First-principles data

| crystal | symmetry | theory | remark | result |
|---|---|---|---|---|
| Zn3TeS2 | Cc | r2SCAN | signs depend on the cell's orientation | piezoelectric matrix element d31 (strain-charge form) 0.2 pC/N; piezoelectric matrix element d32 (strain-charge form) 0.1 pC/N; piezoelectric matrix element d33 (strain-charge form) 0.0 pC/N; piezoelectric matrix element d35 (strain-charge form) -0.1 pC/N |
| ZnGeTeO6 | P312 | r2SCAN | signs depend on the cell's orientation | piezoelectric matrix element d14 (strain-charge form) -1.6 pC/N; piezoelectric matrix element d22 (strain-charge form) 0.2 pC/N |
| NH4V(HPO3)2 | Cmc2_1 | r2SCAN+U+rVV10 and HSE06 | signs depend on the cell's orientation | piezoelectric matrix element d15 (strain-charge form) 15.0 pC/N; piezoelectric matrix element d24 (strain-charge form) 8.2 pC/N; piezoelectric matrix element d31 (strain-charge form) -0.2 pC/N; piezoelectric matrix element d32 (strain-charge form) -1.1 pC/N; piezoelectric matrix element d33 (strain-charge form) 6.8 pC/N |
| K3WO(SH)S3 | Pmn21 | r2SCAN+rVV10 and r2SCAN | signs depend on the cell's orientation | piezoelectric matrix element d15 (strain-charge form) 6.9 pC/N; piezoelectric matrix element d24 (strain-charge form) 0.4 pC/N; piezoelectric matrix element d31 (strain-charge form) 2.9 pC/N; piezoelectric matrix element d32 (strain-charge form) 1.2 pC/N; piezoelectric matrix element d33 (strain-charge form) -0.9 pC/N |
| Ag2MgSnS4 | I-4 | r2SCAN | signs depend on the cell's orientation | piezoelectric matrix element d14 (strain-charge form) 17.8 pC/N; piezoelectric matrix element d15 (strain-charge form) -2.0 pC/N; piezoelectric matrix element d31 (strain-charge form) -0.7 pC/N; piezoelectric matrix element d36 (strain-charge form) 10.8 pC/N |
| sodalite-type Cd4Al6O12Te | - | r2SCAN | signs depend on the cell's orientation | piezoelectric matrix element d14 (strain-charge form) 5.2 pC/N |
| Zn2(SeO4)(TeO3) | P2_1 | r2SCAN | signs depend on the cell's orientation | piezoelectric matrix element d34 (strain-charge form) -0.6 pC/N; piezoelectric matrix element d36 (strain-charge form) -1.7 pC/N |
| K2Ca2(CO3)3 | R3 | r2SCAN | signs depend on the cell's orientation | piezoelectric matrix element d11 (strain-charge form) -15.1 pC/N; piezoelectric matrix element d14 (strain-charge form) -5.2 pC/N; piezoelectric matrix element d15 (strain-charge form) 1.6 pC/N; piezoelectric matrix element d22 (strain-charge form) -3.8 pC/N; piezoelectric matrix element d31 (strain-charge form) 0.6 pC/N; piezoelectric matrix element d33 (strain-charge form) -1.7 pC/N |
| Mg2FeTeO6 | P1 | r2SCAN+U and HSE06 | signs depend on the cell's orientation | piezoelectric matrix element d21 (strain-charge form) 1.1 pC/N; piezoelectric matrix element d22 (strain-charge form) -0.6 pC/N; piezoelectric matrix element d23 (strain-charge form) -0.3 pC/N; piezoelectric matrix element d24 (strain-charge form) 0.4 pC/N; piezoelectric matrix element d25 (strain-charge form) -0.8 pC/N; piezoelectric matrix element d26 (strain-charge form) 0.8 pC/N |
| Ba2AuP | R3m | r2SCAN+rVV10 and r2SCAN | signs depend on the cell's orientation | piezoelectric matrix element d15 (strain-charge form) -1.1 pC/N; piezoelectric matrix element d22 (strain-charge form) -1.1 pC/N; piezoelectric matrix element d31 (strain-charge form) 2.6 pC/N; piezoelectric matrix element d33 (strain-charge form) -5.9 pC/N |
| aluminum niobate | Pnc2 | r2SCAN | signs depend on the cell's orientation | piezoelectric matrix element d15 (strain-charge form) -22.2 pC/N; piezoelectric matrix element d24 (strain-charge form) 21.9 pC/N; piezoelectric matrix element d31 (strain-charge form) -0.7 pC/N; piezoelectric matrix element d32 (strain-charge form) 2.8 pC/N; piezoelectric matrix element d33 (strain-charge form) -3.2 pC/N |
| Mg4MnTe5 | I-4 | r2SCAN+rVV10 and HSE06 | signs depend on the cell's orientation | piezoelectric matrix element d14 (strain-charge form) 5.8 pC/N; piezoelectric matrix element d15 (strain-charge form) 4.2 pC/N; piezoelectric matrix element d31 (strain-charge form) 2.1 pC/N; piezoelectric matrix element d36 (strain-charge form) 5.8 pC/N |
| NaLi2AsO4 | Pmn21 | r2SCAN | signs depend on the cell's orientation | piezoelectric matrix element d15 (strain-charge form) 4.4 pC/N; piezoelectric matrix element d24 (strain-charge form) 14.7 pC/N; piezoelectric matrix element d31 (strain-charge form) 7.2 pC/N; piezoelectric matrix element d32 (strain-charge form) -0.5 pC/N; piezoelectric matrix element d33 (strain-charge form) -9.8 pC/N |
| Sr6Y2Al4O15 | C2 | r2SCAN | signs depend on the cell's orientation | piezoelectric matrix element d14 (strain-charge form) -3.4 pC/N; piezoelectric matrix element d16 (strain-charge form) 6.7 pC/N; piezoelectric matrix element d21 (strain-charge form) 2.2 pC/N; piezoelectric matrix element d22 (strain-charge form) 2.3 pC/N; piezoelectric matrix element d23 (strain-charge form) -1.9 pC/N; piezoelectric matrix element d25 (strain-charge form) 1.6 pC/N |
| BeZnSn2As4 | I-42m | r2SCAN | signs depend on the cell's orientation | piezoelectric matrix element d14 (strain-charge form) -1.4 pC/N; piezoelectric matrix element d36 (strain-charge form) -0.7 pC/N |
| La2Si2O7 | P1 | r2SCAN | signs depend on the cell's orientation | piezoelectric matrix element d31 (strain-charge form) -1.1 pC/N; piezoelectric matrix element d32 (strain-charge form) 0.8 pC/N; piezoelectric matrix element d33 (strain-charge form) 2.0 pC/N; piezoelectric matrix element d34 (strain-charge form) 4.1 pC/N; piezoelectric matrix element d35 (strain-charge form) -1.4 pC/N; piezoelectric matrix element d36 (strain-charge form) 1.1 pC/N |
| ordered YAgSe0.5S1.5 | Cm | r2SCAN | signs depend on the cell's orientation | piezoelectric matrix element d31 (strain-charge form) 3.6 pC/N; piezoelectric matrix element d32 (strain-charge form) -3.3 pC/N; piezoelectric matrix element d33 (strain-charge form) 0.2 pC/N; piezoelectric matrix element d35 (strain-charge form) -0.2 pC/N |
| Zn2GeSe4 | I-42m | r2SCAN | signs depend on the cell's orientation | piezoelectric matrix element d14 (strain-charge form) -0.9 pC/N; piezoelectric matrix element d36 (strain-charge form) -3.7 pC/N |
| Sn2B2O5 | P1 | r2SCAN | signs depend on the cell's orientation | piezoelectric matrix element d31 (strain-charge form) -0.2 pC/N; piezoelectric matrix element d32 (strain-charge form) -2.7 pC/N; piezoelectric matrix element d33 (strain-charge form) 0.8 pC/N; piezoelectric matrix element d34 (strain-charge form) 6.1 pC/N; piezoelectric matrix element d35 (strain-charge form) -2.6 pC/N; piezoelectric matrix element d36 (strain-charge form) -12.4 pC/N |
| Na2MnSiO4 | Pc | r2SCAN+U and HSE06 | signs depend on the cell's orientation | piezoelectric matrix element d31 (strain-charge form) -0.2 pC/N; piezoelectric matrix element d32 (strain-charge form) 0.0 pC/N; piezoelectric matrix element d33 (strain-charge form) 0.1 pC/N; piezoelectric matrix element d35 (strain-charge form) 7.6 pC/N |
| ordered Hg0.25Cd0.75Te | P-4m2 | r2SCAN+rVV10 and r2SCAN | signs depend on the cell's orientation | piezoelectric matrix element d15 (strain-charge form) -5.0 pC/N; piezoelectric matrix element d31 (strain-charge form) -2.3 pC/N |
| Ho(CH3ON)2(HCO2)3 | C2 | r2SCAN | signs depend on the cell's orientation | piezoelectric matrix element d34 (strain-charge form) -2.4 pC/N; piezoelectric matrix element d36 (strain-charge form) -4.9 pC/N |
| AgFe(SeO3)2 | Pna2_1 | r2SCAN+U and HSE06 | signs depend on the cell's orientation | piezoelectric matrix element d15 (strain-charge form) -0.9 pC/N; piezoelectric matrix element d24 (strain-charge form) -5.0 pC/N; piezoelectric matrix element d31 (strain-charge form) 1.0 pC/N; piezoelectric matrix element d32 (strain-charge form) -0.2 pC/N; piezoelectric matrix element d33 (strain-charge form) -0.1 pC/N |
| gamma-selenium dioxide | - | r2SCAN+rVV10 and r2SCAN | signs depend on the cell's orientation | piezoelectric matrix element d15 (strain-charge form) 68.1 pC/N; piezoelectric matrix element d24 (strain-charge form) 33.4 pC/N; piezoelectric matrix element d31 (strain-charge form) 2.9 pC/N; piezoelectric matrix element d32 (strain-charge form) -11.5 pC/N; piezoelectric matrix element d33 (strain-charge form) 32.3 pC/N |
| ordered Hf0.875Zr0.125O2 | P1 | r2SCAN | signs depend on the cell's orientation | piezoelectric matrix element d21 (strain-charge form) 3.2 pC/N; piezoelectric matrix element d22 (strain-charge form) -0.9 pC/N; piezoelectric matrix element d23 (strain-charge form) 2.6 pC/N; piezoelectric matrix element d24 (strain-charge form) 0.0 pC/N; piezoelectric matrix element d25 (strain-charge form) 0.1 pC/N; piezoelectric matrix element d26 (strain-charge form) 0.2 pC/N |
| ZnIn3AsTe4 | P1 | r2SCAN+rVV10 and r2SCAN | signs depend on the cell's orientation | piezoelectric matrix element d21 (strain-charge form) -0.2 pC/N; piezoelectric matrix element d22 (strain-charge form) -0.2 pC/N; piezoelectric matrix element d23 (strain-charge form) -0.5 pC/N; piezoelectric matrix element d24 (strain-charge form) 0.5 pC/N; piezoelectric matrix element d25 (strain-charge form) 2.8 pC/N; piezoelectric matrix element d26 (strain-charge form) -2.9 pC/N |
| CaIn2ZrO6 | R3 | r2SCAN | signs depend on the cell's orientation | piezoelectric matrix element d11 (strain-charge form) -2.7 pC/N; piezoelectric matrix element d14 (strain-charge form) 4.3 pC/N; piezoelectric matrix element d15 (strain-charge form) -1.2 pC/N; piezoelectric matrix element d22 (strain-charge form) -0.3 pC/N; piezoelectric matrix element d31 (strain-charge form) 0.2 pC/N; piezoelectric matrix element d33 (strain-charge form) 1.0 pC/N |
| ordered CuInTe1.5S0.5 | C2 | r2SCAN+rVV10 and r2SCAN | signs depend on the cell's orientation | piezoelectric matrix element d34 (strain-charge form) 3.0 pC/N; piezoelectric matrix element d36 (strain-charge form) 1.0 pC/N |
| low-temperature 2H-barium manganite | - | r2SCAN+U and HSE06 | signs depend on the cell's orientation | piezoelectric matrix element d15 (strain-charge form) -2.0 pC/N; piezoelectric matrix element d31 (strain-charge form) -1.5 pC/N; piezoelectric matrix element d33 (strain-charge form) -7.4 pC/N |
| Lu2V2O7 | P1 | r2SCAN+U and HSE06 | signs depend on the cell's orientation | piezoelectric matrix element d11 (strain-charge form) -0.5 pC/N; piezoelectric matrix element d12 (strain-charge form) -2.0 pC/N; piezoelectric matrix element d13 (strain-charge form) 3.3 pC/N; piezoelectric matrix element d14 (strain-charge form) -3.4 pC/N; piezoelectric matrix element d15 (strain-charge form) -3.6 pC/N; piezoelectric matrix element d16 (strain-charge form) 6.9 pC/N |
| ordered ZnTe0.8S0.2 | Imm2 | r2SCAN+rVV10 and r2SCAN | signs depend on the cell's orientation | piezoelectric matrix element d15 (strain-charge form) 1.4 pC/N; piezoelectric matrix element d24 (strain-charge form) -0.8 pC/N; piezoelectric matrix element d31 (strain-charge form) 0.7 pC/N; piezoelectric matrix element d32 (strain-charge form) -0.7 pC/N; piezoelectric matrix element d33 (strain-charge form) 0.6 pC/N |
| Sm3MnAlS7 | P6_3 | r2SCAN and HSE06 | signs depend on the cell's orientation | piezoelectric matrix element d14 (strain-charge form) -0.5 pC/N; piezoelectric matrix element d15 (strain-charge form) 1.0 pC/N; piezoelectric matrix element d31 (strain-charge form) 8.2 pC/N; piezoelectric matrix element d33 (strain-charge form) -25.5 pC/N |